Calculated properties

## Ge(100)-(2×1), with one H on each dimer atom versus amorphous HfO2 with 6.7 OH per nm², initial uptake of tetrakis(dimethylamido)hafnium with no inhibitor, precursor at 10 Pa
transition-state theory on r²SCAN+rVV10 (no better than guessing on published processes) results
remark: this method missed its lab check on sticking probabilities; first steps on ideal surfaces, not a film's selectivity; one patch of a glass that a learned potential made; this approach missed its lab check on selectivity
base-10 logarithm of the ratio of uptake rates on H-passivated Ge versus HfO2 at 150 °C: -2.6
base-10 logarithm of the ratio of uptake rates on H-passivated Ge versus HfO2 at 250 °C: -3.3
base-10 logarithm of the ratio of uptake rates on H-passivated Ge versus HfO2 at 350 °C: -3.8